Calculated properties

- interstitial H near the interface of GeO2 on Ge(111), 2.2 Å into the amorphous GeO2 from interface 1, bonded to 1 O at charge +1, bonded to 1 O at charge -1: HSE06 (remark: one site in one model; a metastable level; includes a wider rearrangement of the stack; the H stays a proton, with its electrons on the stack's own atoms; this method missed its lab check) (0/-1) charge transition level above the Ge VBM 0.48 eV, depth of the (0/-1) transition level below the Ge conduction band edge 0.18 eV, defect level (0/-1) above EV of a-GeO₂ 3.85 eV, CTL (0/-1) depth below the a-GeO₂ CBM 1.34 eV